First-principles data

LAK on r²SCAN geometries predicts that an O atom (bonded to 2 In and 1 Ga; 3.48 Å from the defect) at interstitial H (charge +1; as a hydroxyl; nearest metals Ga at 2.4 Å, Ga at 2.5 Å, In at 2.5 Å, In at 2.6 Å and Zn at 3.3 Å) in amorphous form of InGaZnO4 (remark: such values missed their lab check; a learned potential made the glass) has a quadrupole coupling C_Q of ¹⁷O of 4.91 MHz.